Computed values

Calculations on the etch step PF3(g) → F (on 1 Si) + PF2 (on 1 Ge) (PF3 breaking its P-F bond) on bare Si0.5Ge0.5(100), with buckled dimers (p(2×2)) (1.22 nm² cell) with r²SCAN+rVV10 (remark: one random arrangement of the alloy) yield a F-P distance at the transition state (a bond that the reaction breaks) of 1.71 Å.